Computed values

Formula & System & Theory & Remark & Result \\
\hline
Ta$_{2}$O$_{5}$ glass & reaction Ta-O + H2S → Ta-SH + H-O of one molecule with one Ta-O bond, breaking one 1.84 Å bond, chosen for its low saddle-point energy, between an attacked Ta with 6 O ligands and a leaving O linking 2 Ta at an angle of 141° & transition-state theory on r2SCAN+rVV10 & not checked against measurements; a learned potential made the glass; other bonds change too; the search is unsure in glasses with a metal; the attacked bond doesn't fully break; a higher saddle may lie on the way; no tunnelling or back reaction & log10 of the rate per bond in s⁻¹ (in equilibrium with the gas at 1 bar, 400 °C) -2.2; log10 of the rate per bond in s⁻¹ (in equilibrium with the gas at 1 bar, 900 °C) 0.7 \\
ZnSnO$_{3}$ glass & reaction Zn-O + NH3 → Zn-NH2 + H-O of one molecule with one Zn-O bond, Zn–O scission at a site chosen as representative, 2.1 Å bond, target Zn bound to 6 O, leaving-group O shared by 3 Zn and 1 Sn at 89°, 107° and 148° to the cleaved bond & transition-state theory on r2SCAN+rVV10 & not checked against measurements; a learned potential made the glass; other bonds change too; may be several orders of magnitude too high; the search is unsure in glasses with a metal; the energy may include a settling of the glass; no tunnelling or back reaction & log10 of the rate per bond in s⁻¹ (in equilibrium with the gas at 1 bar, 25 °C) -23.4 \\
CaMgSi$_{2}$O$_{6}$ glass & reaction Si-O + HF → Si-F + H-O of one molecule with one Si-O bond, for one 1.6 Å Si–O bond chosen for a low-energy transition state, attacked Si bonded to 4 O, leaving O bonded to 1 Si and 2 Ca at 94° and 134° to that bond & transition-state theory on r2SCAN+rVV10 & not checked against measurements; a learned potential made the glass; other bonds change too; the search is unsure in glasses with a metal; rough, as the saddle's unstable mode wasn't resolved; the attacked bond doesn't fully break; no tunnelling or back reaction & log10 of the rate per bond in s⁻¹ (in equilibrium with the gas at 1 bar, 400 °C) 7.5; log10 of the rate per bond in s⁻¹ (in equilibrium with the gas at 1 bar, 900 °C) 6.6 \\
InGaZnO$_{4}$ glass & reaction Ga-O + NH3 → Ga-NH2 + H-O of one molecule with one Ga-O bond, one site selected for a low-lying product, d(Ga–O) = 1.85 Å, attacked Ga with 5 O neighbors, leaving O with 1 Ga and 2 In, ∠ at O = 97° and 150° from this bond & transition-state theory on r2SCAN+rVV10 & not checked against measurements; a learned potential made the glass; other bonds change too; the search is unsure in glasses with a metal; the attacked bond doesn't fully break; includes a lasting rearrangement of the glass; no tunnelling or back reaction & log10 of the rate per bond in s⁻¹ (in equilibrium with the gas at 1 bar, 400 °C) -4.5; log10 of the rate per bond in s⁻¹ (in equilibrium with the gas at 1 bar, 900 °C) -0.4 \\
La$_{2}$Si$_{2}$O$_{7}$ glass & reaction Si-O + H2 → Si-H + H-O of one molecule with one Si-O bond, reaction at Si in 4-fold O coordination, cleaving a representative 1.63 Å bond to O that is linked to 1 Si and 2 La at 103° and 134° to the cleaved bond & transition-state theory on r2SCAN+rVV10 & not checked against measurements; a learned potential made the glass; other bonds change too; the search is unsure in glasses with a metal; the highest of 2 saddles; no tunnelling or back reaction & log10 of the rate per bond in s⁻¹ (in equilibrium with the gas at 1 bar, 400 °C) -13.5; log10 of the rate per bond in s⁻¹ (in equilibrium with the gas at 1 bar, 900 °C) -5.0 \\
HfSiO$_{4}$ glass & reaction Hf-O + H2S → Hf-SH + H-O of one molecule with one Hf-O bond, site selected for a low-lying product state, Hf–O distance 1.97 Å, first shell of 6 O for the attacked Hf and 2 Hf for the leaving O, Hf–O–Hf = 107° & transition-state theory on r2SCAN+rVV10 & not checked against measurements; a learned potential made the glass; other bonds change too; may be several orders of magnitude too high; the search is unsure in glasses with a metal; the attacked bond doesn't fully break; no tunnelling or back reaction & log10 of the rate per bond in s⁻¹ (in equilibrium with the gas at 1 bar, 25 °C) -1.5 \\
TiSi$_{2}$O$_{6}$ glass & reaction Ti-O + NH3 → Ti-NH2 + H-O of one molecule with one Ti-O bond, scissile bond 1.82 Å, one site picked for a low-lying TS, Ti reaction center bound to 6 O, departing O bound to 1 Si and 1 Ti at 140° from the scissile bond & transition-state theory on r2SCAN+rVV10 & not checked against measurements; a learned potential made the glass; other bonds change too; the search is unsure in glasses with a metal; the attacked bond doesn't fully break; no tunnelling or back reaction & log10 of the rate per bond in s⁻¹ (in equilibrium with the gas at 1 bar, 400 °C) 3.1; log10 of the rate per bond in s⁻¹ (in equilibrium with the gas at 1 bar, 900 °C) 3.7 \\
LaAlO$_{3}$ glass & reaction Al-O + CH3OH → Al-OCH3 + H-O of one molecule with one Al-O bond, Al–O scission at a site chosen as representative, 1.75 Å bond, target Al bound to 4 O, leaving-group O shared by 2 Al and 2 La at 85°, 121° and 126° to the cleaved bond & transition-state theory on r2SCAN+rVV10 & not checked against measurements; a learned potential made the glass; other bonds change too; may be several orders of magnitude too high; the search is unsure in glasses with a metal; the attacked bond doesn't fully break; a higher saddle may lie on the way; no tunnelling or back reaction & log10 of the rate per bond in s⁻¹ (in equilibrium with the gas at 1 bar, 25 °C) -49.5 \\